Calculations on an Al atom (bonded to 3 O at 1.71 to 1.86 Å and 1 S at 2.23 Å; bonded to the added S; 2.1 Å into the amorphous Al2O3 from the interface) at S on O's site (charge 0; 1.0 Å into the amorphous Al2O3 from the interface) in a stack of amorphous Al₂O₃/monolayer MoS₂ stack with HSE06 ΔSCF on HSE06+D3(BJ) geometries (remark: atoms' shifts narrowly missed their lab check; one small model of the interface; the frozen core made Al's shifts 12% off in test molecules) yield a core-level Al 2p binding-energy shift (relative to the same atom without the defect) of -0.29 eV.

With DFT (PBEsol), we obtain for Co/Ru(2 ML)/Ir(111) (single adatom, pseudomorphic film) (remark: not checked against measurements; the added element's arrangement is assumed) a hopping diffusion barrier in the easiest direction of 0.364 eV.

Calculations on a surface Ti atom (bonded to 5 O, and to F of the adsorbate; 1.7 Å below the adsorbate-free surface's top heavy atom; one of 2 alike) beside intact adsorbed SiF4 on hydroxylated anatase TiO₂(001) surface (4.7 terminal OH/nm²) (at a coverage of 0.78/nm²) with HSE06 ΔSCF on r²SCAN+rVV10 geometries (remark: its lab check passed, but had no case like this; the real surface's full reconstruction is left out; less sure for a transition metal in a compound) yield a core-level Ti 2p3/2 binding-energy shift (relative to the substrate's own line) of 0.07 eV.

With r²SCAN-D4/SMD//B3LYP-D4, we obtain for the aqueous Si(SiH₃)₂(OH)-H + OH⁻ reaction (Si-H cleavage, Si cluster model) (3 extra explicit H2O, [etchant] = 1 M, associative pathway) (remark: this method missed its lab check; no saddle was found, so a constrained structure stands in for it) a Gibbs energy of the first transition state relative to the separated reactants (Si-O forms, 25 °C) of 28.1 kJ/mol and a Gibbs energy of the second transition state relative to the separated reactants (Si-H breaks, 25 °C) of 32.3 kJ/mol.

With DFT (r2SCAN), we obtain for an In atom (neighbours O at 2.11, 2.11, 2.12, 2.18 and 2.18 Å; nearest metal Zn at 3.02 Å; 2.19 Å from the defect) at an O vacancy (charge +2; the missing O was bonded to 2 In and 2 Zn; nearest metals Zn at 2.1 Å, In at 2.2 Å, In at 2.3 Å, Zn at 2.4 Å and Zn at 3.2 Å) in amorphous oxide with a metal composition of In:Ga:Zn = 5:1:6 (remark: such values missed their lab check, which had only other elements; a learned potential made the glass) a quadrupole coupling C_Q of ¹¹⁵In of 242 MHz and a field-gradient asymmetry η of 0.66.

With harmonic transition-state theory on RPBE//rev-vdW-DF2, we obtain for the reaction CH3OH* → CH3* + OH* on Ru(10-15) precovered with 1.2 chd per nm² (1.69 nm² cell, chd: 1,3-cyclohexadiene) a log10 of the forward rate constant in s⁻¹ (200 °C) of -1.4, a log10 of the forward rate constant in s⁻¹ (300 °C) of 1.3, a log10 of the forward rate constant in s⁻¹ (400 °C) of 3.1, a log10 of the backward rate constant in s⁻¹ (300 °C, per site at unit coverages) of -9.4 and a log10 of the reaction probability per collision from the gas (300 °C, if the layer doesn't block it) of -14.2.

Calculations on tBuNH2 adsorbed on bare monoclinic ZrO2(-111) (not dissociated, surface concentration 0.75E14 cm-2) with r²SCAN+rVV10 yield a net Bader charge on the adsorbate of 0.07 e and a vacuum level shift on adsorption of -0.74 eV.

Calculations on transgranular (lattice) diffusion of B in fcc Cu with DFT (PBEsol) (remark: the same calculation in r2SCAN missed its lab check) yield an energy of the substitutional B above the most stable state of B there of 0.09 eV and an energy of the interstitial B above the most stable state of B there of 0.00 eV.

Calculations on the reaction P(SiH3)3(g) + Cl* → P(SiH3)2* + SiH3Cl(g) (exchange with a surface group; the two bonds swap partners) at a surface Si atom on chlorine-terminated Si(001)-2×1 surface (computational cell spanning 2.36 nm^2) with RPBE//r²SCAN+rVV10 (remark: not checked against measurements; includes a rearrangement after desorption) yield an overall barrier (largest rise from any state to a later one, desorption included) of 2.93 eV.

Calculations on the reaction CH3* + H* → CH4(g) (recombinative desorption) at two bonded surface atoms (Ga-CH3 and Sb-H) on otherwise clean GaAs(110) surface (1.35 nm² simulation cell) with r²SCAN+rVV10 (remark: this method missed its lab check on barriers) yield an activation barrier of 1.22 eV and a reverse barrier (from the adsorbed products) of 1.85 eV.

With optB88-vdW//rev-vdW-DF2, we obtain for the reaction Zr(CH3O)(MeCp)2(CH3)* → Zr(CH3O)(MeCp)(CH3)* + (MeCp)* on Si-terminated ZrSi2(021) (axes c < a < b) (remark: this method puts whole depositions too far uphill) a reaction energy (each species adsorbed separately) of -0.62 eV.

Calculations on a nitrogen dopant on an arsenic site in ZB gallium monoarsenide (electrically neutral) with r²SCAN + T-matrix (remark: not checked against measurements) yield a lowest resonant phonon-scattering frequency (sharp or broad, from the scattering phase shifts) of 3.5 THz.

With transition-state theory with Eckart tunneling on PBE0-D3(BJ)//ωB97X-D3(BJ), we obtain for the gas-phase abstraction Ga(C2H5)3 + Br → Ga(C2H4)(C2H5)2 + HBr (remark: the pair may be trapped as a complex) a log10 of the rate constant in cm³ molecule⁻¹ s⁻¹ (100 °C, high-pressure limit) of -11.1, a log10 of the rate constant in cm³ molecule⁻¹ s⁻¹ (200 °C, high-pressure limit) of -11.3, a log10 of the rate constant in cm³ molecule⁻¹ s⁻¹ (300 °C, high-pressure limit) of -11.3 and a log10 of the rate constant in cm³ molecule⁻¹ s⁻¹ (400 °C, high-pressure limit) of -11.3.

Calculations on an As dangling bond (backed by two Ga) with S in place of the As near the interface of Al2O3 on As-terminated GaAs(001) (0.7 Å inside the GaAs from interface 1, where its top As-terminated (001) surface meets Al₂O₃) with hybrid DFT (HSE06) (remark: one site in one model) yield a net spin moment (charge state 0) of 0.00 μB, a length of the S atom's shortest bond, to Ga (charge state 0) of 2.291 Å and an intrinsic atomic orbital (IAO) charge of the S atom (charge state 0) of -0.40 e.

With r²SCAN with semicore states, we obtain for a Ga atom (bonded to 4 O at 1.85 to 1.92 Å) in amorphous oxide with a metal composition of In:Ga:Zn = 2:1:1 (defect-free, melt-quenched sample 8) (remark: such values missed their lab check; a learned potential made the glass) a quadrupole coupling C_Q of ⁷¹Ga of -17.6 MHz.

With transition-state theory on r²SCAN+rVV10, we obtain for the reaction O-Co(iPr-amd)* + H2S → O-Co(SH)* + HiPr-amd (co-reactant's ligand exchange; following O-H* + Co(iPr-amd)2 → O-Co(iPr-amd)* + HiPr-amd; the grafted Co is bonded to one O and one OH of the surface; iPr-amd = N,N'-diisopropylacetamidinato) on α-cristobalite SiO2(101) with 4.9 single silanols per nm² (1.63 nm² cell) (remark: this method missed its lab check on barriers; the products lie above the transition state; the reference surface isn't in its lowest form; the reference surface relaxed to a lower form) a log10 of the rate of crossing the barrier in s⁻¹ (from the gas at 1 Torr, per free site, 300 °C) of 4.8, a log10 of the rate of crossing the barrier in s⁻¹ (from the gas at 1 Torr, per free site, 400 °C) of 4.3, a log10 of the rate constant of crossing the barrier in s⁻¹ (from the adsorbed state, 100 °C) of 10.9, a log10 of the rate constant of crossing the barrier in s⁻¹ (from the adsorbed state, 200 °C) of 11.1, a log10 of the rate constant of crossing the barrier in s⁻¹ (from the adsorbed state, 300 °C) of 11.2 and a log10 of the rate constant of crossing the barrier in s⁻¹ (from the adsorbed state, 400 °C) of 11.3.

Calculations on Cu substituting for Si at the coincidence interface of B20 CoSi(001) with Ti-terminated TiN(111) (most stable site, one solute atom per 1.15 nm², matched at 6:15 surface cells, rotated by 0°, TiN strained by 1.5% and -2.4%) with DFT (r2SCAN) (remark: an idealized interface, with no sites tried inside the TiN; r2SCAN probably overstates its magnetism; the host has moments that may be an artifact; the interface was relaxed in a higher electronic state) yield a shortest Cu-Si distance from the solute of 2.40 Å, a shortest Cu-Co distance from the solute of 2.40 Å, a shortest Cu-Ti distance from the solute of 2.69 Å, a Bader charge of the Cu solute of -0.25 e, a Hirshfeld magnetic moment of the Cu solute of 0.00 μB and a Voronoi volume of the Cu solute of 13.1 Å³.

Calculations on CH3NCH2 adsorbed on Al-terminated Al3Ta(110) precovered with 8.6 O per nm² (1.4 nm² cell) with rev-vdW-DF2 (remark: this method missed its lab check on clean surfaces; the surface itself rearranges; the layer has a lower arrangement that the search missed; the search may have missed a lower arrangement of the layer) yield an adsorption energy (negative if bound) of -2.06 eV.

With rev-vdW-DF2, we obtain for an adlayer of iPr-dad on Ni/Si-terminated NiSi(010) (axes b < a < c) (1.73 nm² cell, iPr-dad: 1,4-diisopropyl-1,4-diazabutadiene) (remark: a lone adsorbate has a lower form) a work function (0.6 per nm²) of 4.20 eV and a mean Bader charge per adsorbate (0.6 per nm²) of -2.04 e.

With RPA@PBEsol//r²SCAN+rVV10, we obtain for the reaction O(surface) + H2S(g) → S(surface) + H2O(g) on S-substituted bixbyite Y₂O₃(111) (6.2 O per nm² replaced by S, starting from the bare surface) (in-plane supercell area: 1.94 nm2) (remark: not checked against measurements; a rebuilt layer, which a real surface needn't reach) a mean reaction energy (from zero up to this coverage) of 0.14 eV.

With PW6B95-D3(BJ) on a saddle from the learned potential OrbMol-v2, we obtain for the gas-phase insertion pathway from VCl₄ + SiCl₂ to V(SiCl₃)Cl₃ (remark: not checked against measurements; DFT didn't confirm this saddle) a transition-state electronic energy relative to the separated reactants (doublet path) of -19.8 kJ/mol.

Calculations on V_O near the interface of nitrided SiO₂ on Si(001) (interface 1, depth 1.1 Å into a-SiO₂, 2 silicon neighbors) with hybrid DFT (HSE06) (remark: one site in one model; one charge is only metastable; this method missed its lab check) yield a mass-weighted displacement ΔQ between the charge states (+2/+1) of 3.4 amu^½ Å.

With ωB97M-V/C-PCM//B3LYP-D4, we obtain for water-driven Si-H bond cleavage of the silicon native oxide model Si(OSiH₃)(SiH₃)₂-H in aqueous solution with H₃PO₄ assisting (3 extra explicit H2O, [etchant] = 1 M, associative pathway) (remark: this method missed its lab check; in ωB97M-V/SMD it lies below a neighboring minimum, so is no barrier from that side) a Gibbs energy of the second transition state relative to the separated reactants (2 H transfers, 25 °C) of 93.4 kJ/mol.

Calculations on a gold dopant on a gallium site in wurtzite gallium mononitride (charge +1, spin 3/2, about C3v symmetry, nucleus: Ga with 4 N at 1.94 to 1.95 Å, 5.52 Å from the atom with the most spin, mean of 3 alike) with r²SCAN on HSE06 geometries (remark: the isotropic part lacks core polarization; in a test radical the isotropic part was over 25% off the all-electron value) yield an isotropic ⁶⁹Ga hyperfine coupling a of -3.28 MHz and an axial ⁶⁹Ga hyperfine coupling b (A∥ = a + 2b) of 0.16 MHz.